Computed values

With HSE06+D3(BJ), we obtain for MnV2S6 in C2/m (remark: doubtful) a calculated band gap Eg of 0.00 eV.
With rev-vdW-DF2, we obtain for Ga3TiSn2N2 in P3m1 a calculated band gap Eg of 0.00 eV.
With DFT-r2SCAN, we obtain for Cu4Zn2SiGeSe6Te2 in Pm (applied [010]–[100] shear of +5.4%) a calculated band gap Eg of 0.15 eV.
With BEEF-vdW, we obtain for Sn2Ge3 in R3m a calculated band gap Eg of 0.00 eV.
Calculations on YGeTaO6 in P312 (-3% (0001) biaxial strain) with DFT-HSE06 yield a calculated band gap Eg of 5.54 eV.
Calculations on YMn3In9 in C2/m with PBEsol+DMFT yield a calculated band gap Eg of 0.00 eV.
Calculations on AuCl3 in P2_1/c (applied [001]–[010] shear of +4.5%) with GW (G0W0@r2SCAN) yield a calculated band gap Eg of 3.13 eV.
Experimentally, LuVO4 (I41/amd) has a band gap of 3.8 eV (single crystal). Calculations on zircon-type LuVO4 with DD-PBE0 yield a calculated band gap Eg of 5.10 eV.
With SCAN0, we obtain for Hf2ZrS3Se3 in Cm a calculated band gap Eg of 2.16 eV.
With TM, we obtain for Ba4Hf3SnO12 in P4/mmm a calculated band gap Eg of 3.07 eV.
Calculations on MoTaS2Se2 in P-6m2 with r2SCAN+rVV10 yield a calculated band gap Eg of 0.00 eV.
Calculations on PtPd5As in P4/mmm (+1.5% (001) biaxial strain) with TM yield a calculated band gap Eg of 0.00 eV.
Calculations on TiNbW2Al12 in Pmmm with TM yield a calculated band gap Eg of 0.00 eV.
With r2SCAN+D3(BJ), we obtain for Nb3Te2 in I4/mmm (uniaxial strain ε = +0.75% along [110]) a calculated band gap Eg of 0.00 eV.
Calculations on HgPb4S5 in R-3m with DFT-HSE06 yield a calculated band gap Eg of 1.05 eV.
Calculations on Mn4P3 in C2/m (at 6 GPa) with DFT-r2SCAN yield a calculated band gap Eg of 0.00 eV.
With DFT-PBEsol, we obtain for MoIr3Al2 in P4/mmm a calculated band gap Eg of 0.00 eV.
Calculations on AsS2 in P-3m1 with HSE06+D3(BJ) yield a calculated band gap Eg of 0.00 eV.
With TM, we obtain for K2ZrTaO6 in Fm-3m ((001) plane strained biaxially by +2.25%, remaining dimensions unchanged) a calculated band gap Eg of 0.00 eV.
Calculations on InGa3Al4N8 in P3m1 with EV93 yield a calculated band gap Eg of 1.66 eV.
With DFT-HSE06, we obtain for RhPt2Cu4Ni in I4/mmm ((001) plane strained biaxially by -1.5%, remaining dimensions unchanged) a calculated band gap Eg of 0.00 eV.
Calculations on NbWMoSe6 in Cm ((010) plane strained biaxially by -3%, remaining dimensions unchanged) with HSE12 yield a calculated band gap Eg of 0.00 eV.
With DFT-r2SCAN, we obtain for La3Cu2Zn4 in C2/m a calculated band gap Eg of 0.00 eV.
With DFT-PBEsol, we obtain for HgCd3Zn4Te8 in R3m (applied [0001]–[1-100] shear of +1.2%) a calculated band gap Eg of 0.48 eV.